DFT results

tetragonal calcium rhodium phosphide CaRh₄P₃ (space group P4/mmm), neutral phosphorus on the calcium site (PCa), periodic cell with 32 atoms by r2SCAN => mean outward shift of the defect site's first shell of neighbours -0.018 Å, largest shift of a host atom 0.102 Å